* TiN(001)/a-Ta2O5/TiN(001) stack with 5.2 extra O atoms per nm², O atom (bonded to 2 Ta at 1.92 to 2.08 Å and 1 Ti at 2.59 Å; 2.4 Å into the amorphous Ta2O5 from the electrode's outer plane) in a stack: PBEsol ΔSCF on r²SCAN geometries (remark: atoms' shifts narrowly missed their lab check; one small model of the interface; the oxide's binding energies are probably too high) O 1s core-level binding energy referenced to EF and calibrated against one experimental peak 530.60 eV
* aqueous [Cu(C2H3O2)(H2O)] complex, linear, singlet, ligand bound by 1 carboxyl O; ligand, in any protonation state: acetate: ωB97M-V/SMD//B3LYP-D4 with no outer waters Cu partial atomic charge (IAO) 0.71 e, intrinsic atomic orbital charge on the acetate ligand -0.82 e, q_IAO(H2O ligand) 0.11 e, IAO partial charge of the most positively charged hydrogen atom 0.447 e